Simulation summary

Task: estimate the r2SCAN result for orthorhombic Pd₂Ge₃ [Pnma].
Answer: density of states within about 0.4 eV of the Fermi level 0.234 states/eV per atom

Q: What does HSE06 give for I substituting for Se in Ti5Se4 [I4/m] (1 in 12)?
A: The density of states within about 0.4 eV of the Fermi level is 0.517 states/eV per atom.

Q: What does r2SCAN give for a Te-for-Se substitution in rhombohedral Ni₃InSnSe₂ [R3̄m] (substituted fraction x = 1/8)?
A: The density of states within about 0.4 eV of the Fermi level is 0.492 states/eV per atom.

Task: estimate the PBEsol result for a neutral Cu antisite on the Al site in tetragonal CrCuAl [P4/nmm] (periodic cell with 24 atoms).
Answer: density of states within about 0.4 eV of the Fermi level 0.497 states/eV per atom, spin polarisation near the Fermi level 0.06 %, net spin moment of the cell 0.138 μB and largest spin moment on one atom 0.172 μB

Q: What does HSE06 give for a P-for-N substitution (site 3 of 6) in tetragonal ordered Zr₀.₅Ti₀.₅N [P4mm] (substituted fraction x = 1/24)?
A: The density of states within about 0.4 eV of the Fermi level is 0.326 states/eV per atom.

Task: estimate the AM05 result for tetragonal La₂PdCu₃Al₄ [P4̄m2].
Answer: density of states within about 0.4 eV of the Fermi level 0.674 states/eV per atom

Task: estimate the SG4 result for monoclinic Sc₄RuPd₂Zn [C2/m].
Answer: density of states within about 0.4 eV of the Fermi level 0.604 states/eV per atom

Task: estimate the HISS result for neutral interstitial H in hexagonal Ta₂V₃Sn [P6₃/mmc] (periodic cell with 36 atoms).
Answer: density of states within about 0.4 eV of the Fermi level 0.722 states/eV per atom